Computed values

## bare Cu(111), reaction MoO2(acac)2 → MoO2(acac)* + acac* (MoO2(acac)2 = bis(acetylacetonato)dioxomolybdenum), 1.48 nm² cell, gas at 10 Pa
transition-state theory on rev-vdW-DF2//r²SCAN+rVV10 results
remark: this method missed its lab check on sticking probabilities; a higher saddle may lie on the way; crowded by its periodic images; the saddle may be that of another motion; with estimated vibrations
log10 of the rate constant of the reaction from the adsorbed state in s⁻¹ (250 °C): -2.2

## a-SiO2 with an OH site density of 4.1 sites/nm², reaction [C4H12NSi]* + RuCpEt(CO)2 → [C4H12NSi]Ru(C5H5)Et(CO)* + CO (RuCpEt(CO)2 = dicarbonyl(cyclopentadienyl)(ethyl)ruthenium) at a full inhibitor layer of bis(dimethylamino)dimethylsilane (bound by SiMe2(NMe2)2 + H* → SiC4H12N* + C2H7N; 2.1 per nm²), less one molecule per cell,, 1.45 nm² cell, gas at 10 Pa
transition-state theory on HSE06-D3(BJ)//r²SCAN+rVV10 results
remark: not checked against measurements; an unconfirmed saddle; one patch of a glass that a learned potential made; the reference layer relaxed to a lower form; the slab has a lower form; with estimated vibrations
log10 of the rate constant of the reaction from the adsorbed state in s⁻¹ (250 °C): -12.2

## clean TiN(100), reaction Mn(iPr-amd)2 → Mn(iPr-amd)* + iPr-amd* (Mn(iPr-amd)2 = bis(N,N'-diisopropylacetamidinato)manganese) at a full inhibitor layer of aniline (bound by aniline → C6H6N* + ½ H2; 4.5 per nm²), 1.78 nm² cell, gas at 10 Pa
transition-state theory on optB88-vdW//r²SCAN+rVV10 results
remark: not checked against measurements; a structure isn't fully relaxed; a surface atom is drawn up, over an unknown barrier; from a constrained structure, not a true saddle; with estimated vibrations
log10 of the rate constant of the reaction from the adsorbed state in s⁻¹ (250 °C): -59.4

## clean Ru(0001), reaction Ta(NMe2)5 → Ta(NMe2)4* + NMe2* (Ta(NMe2)5 = pentakis(dimethylamido)tantalum) at a full inhibitor layer of bis(dimethylamino)dimethylsilane (bound by SiMe2(NMe2)2 → SiC6H17N2* + ½ H2; 1.9 per nm²), less one molecule per cell,, 1.57 nm² cell, gas at 10 Pa
transition-state theory on r²SCAN+rVV10 results
remark: not checked against measurements; from a constrained structure, not a true saddle; the inhibitors move aside, over an unknown barrier; the top may be a constrained point on the way into the layer; with estimated vibrations
log10 of the rate constant of the reaction from the adsorbed state in s⁻¹ (250 °C): -4.2

## H-terminated Si(110) (one H per top-layer Si atom), reaction Si-H* + Hf(MeCp)2Me(OMe) → Si-Me* + HfH(MeCp)2(OMe) (Hf(MeCp)2Me(OMe) = methoxo(methyl)bis(methylcyclopentadienyl)hafnium), 1.25 nm² cell, gas at 10 Pa
transition-state theory on ωB97M-V//r²SCAN+rVV10 results
remark: r2SCAN+rVV10 missed its lab check on sticking probabilities; with estimated vibrations
log10 of the rate constant of the reaction from the adsorbed state in s⁻¹ (250 °C): -8.7

## amorphous WO3 with 4.1 OH per nm² (a model of tungsten's native oxide), carrying the product of O-H* + Ru(dmbd)(CO)3 → O-Ru(CO)3(dmbd·H)*, reaction Ru(CO)3(dmbd·H)* + H2 → RuH(CO)3(dmbd·H)* + H* (with that H on an atom that held the fragment), 1.46 nm² cell, gas at 10 Pa
transition-state theory on ωB97M-V//r²SCAN+rVV10 results
remark: not checked against measurements; an unconfirmed saddle; one patch of a glass that a learned potential made; with estimated vibrations
log10 of the rate constant of the reaction from the adsorbed state in s⁻¹ (250 °C): 0.2

## model of the native oxide film on cobalt, wurtzite CoO(0001) with bridging OH at a surface density of 5.7 nm⁻², reaction [C4H9S]* + Ru(tmm)(CO)3 → [C4H9S]Ru(tmm)(CO)2* + CO (Ru(tmm)(CO)3 = tricarbonyl(trimethylenemethane)ruthenium) at a full inhibitor layer of butanethiol (bound by BuSH + OH* → C4H9S* + H2O; 5.7 per nm²), less one molecule per cell,, 1.40 nm² cell, gas at 10 Pa
transition-state theory on optB88-vdW//r²SCAN+rVV10 results
remark: not checked against measurements; from a constrained structure, not a true saddle; this method nearly closes the oxide's gap; with estimated vibrations
log10 of the rate constant of the reaction from the adsorbed state in s⁻¹ (250 °C): -28.4

## amorphous HfO2 with 6.7 OH per nm², reaction O-H* + Hf(NMe2)4 → O-Hf(NMe2)3* + HNMe2 (Hf(NMe2)4 = tetrakis(dimethylamido)hafnium) at a full inhibitor layer of octylphosphonic acid (bound by OctPO3H2 + OH* → PC8H17O3* + H* + H2O; 5.0 per nm²), 1.19 nm² cell, gas at 10 Pa
transition-state theory on HSE06-D3(BJ)//r²SCAN+rVV10 results
remark: not checked against measurements; from a constrained structure, not a true saddle; one patch of a glass that a learned potential made; the reference layer relaxed to a lower form; with estimated vibrations
log10 of the rate constant of the reaction from the adsorbed state in s⁻¹ (250 °C): -142.7